Computed values

compound	space group	case	theory	remark	result
AgCu$_2$SnSe$_4$	I$\bar{4}$2m	-	r2SCAN+rVV10	-	density of states within about 0.4 eV of the Fermi level 0.524 states/eV per atom
Be$_2$Hg$_2$STe$_3$	Pmm2	vanadium-on-Be substitution (next to 4 Te), 1 in every 8 substituted	r2SCAN+rVV10	-	net spin moment of the cell 2.995 μB; largest spin moment on one atom 2.582 μB
TaNb$_2$Ru$_5$	Pbam	(100)-oriented surface, 5.4-Å-thick slab	LDA	-	density of states within about 0.2 eV of the Fermi level 1.159 states/eV per atom
Sc$_2$Ru$_3$In	Cmmm	neutral In-on-Sc antisite, 24-atom supercell	PBEsol	-	density of states within about 0.4 eV of the Fermi level 0.957 states/eV per atom
RhCu$_2$Zn$_5$	C2/m	neutral Zn vacancy (next to 4 Cu, 2 Rh and 6 Zn), 32-atom supercell	BEEF-vdW	-	density of states within about 0.4 eV of the Fermi level 0.287 states/eV per atom
GeAs2Te4	R-3m	Rh substituting for Te (3-fold site), 1 in 16	rVV10	doubtful	substitution energy 0.01 eV
Pd$_5$InGe	P4/mmm	Cu-on-Pd substitution (12-fold site), 1 in every 20 substituted	HSE06	-	substitution energy 0.38 eV
ScPt5Zn4	P4/mmm	(101) surface, 11.4 Å film	HSE06	doubtful: it includes the strain energy of another functional's geometry	surface energy 1.72 J/m²
CaLaPt$_4$	F$\bar{4}$3m	Ni-on-Pt substitution, 1 in every 16 substituted	HSE06	-	density of states within about 0.4 eV of the Fermi level 0.514 states/eV per atom
BeZn2S3	Imm2	(010) surface, 21.9 Å film	HSE06	-	surface energy 0.51 J/m²
Ni3Fe	R-3m	(11-20) surface, 3.7 Å film	HSE06	doubtful: the run may have ended in a false, metastable or unconverged electronic or spin state	work function 4.01 eV
Rb$_2$Na$_3$Br$_5$	C2/m	-	PET-OMat-S (machine-learned potential)	-	volume 34.2 Å³ per atom
AuAg$_4$Sn	-	(010) film, approximately 9 Å thick, indexed in the unit cell of the ordered structure	PBEsol+D3	-	work function 4.41 eV
Sn$_2$SiGe$_2$	C2/m	(110)-oriented surface, 9.7-Å-thick slab	PET-OMAD-S (machine-learned potential)	doubtful	surface energy 0.64 J/m²
HfZrV$_4$	F$\bar{4}$3m	neutral Hf-on-vanadium antisite, 24-atom supercell	HSE06	-	density of states within about 0.4 eV of the Fermi level 1.381 states/eV per atom
wurtzite GaAs	P6$_3$mc	Ca-on-Ga substitution, 1 in every 18 substituted	HSE06	doubtful	net spin moment of the cell 0.500 μB; largest spin moment on one atom 0.053 μB